Simulation summary

| Crystal | Space group | Theory | Result | observed |
|---|---|---|---|---|
| Cu2B2SeS3 | C2 | PBEsol, quasi-harmonic to first order | α<sub>L</sub> (directional mean, 300 K, PBEsol) 7.8 ppm/°C; average linear thermal expansion coefficient from 300 to 1000 K calculated with PBEsol 9.3 ppm/°C; thermodynamic Gruneisen parameter γ<sub>th</sub> from PBEsol at T = 300 K 1.21 | - |
| GeTa<sub>2</sub>O<sub>7</sub> | Cc | DFT-PBE | net magnetization 0.0 μB per atom | - |
| alpha-MnTe | P6<sub>3</sub>/mmc | HSE06+D3 | calculated density 6.49 g/cm^3 | density 6 g/cm³ (hexagonal, 298 K) |
| MgVSi<sub>2</sub>O<sub>6</sub> | C2/c | r2SCAN+U | average volume per atom 11 Å3/atom | - |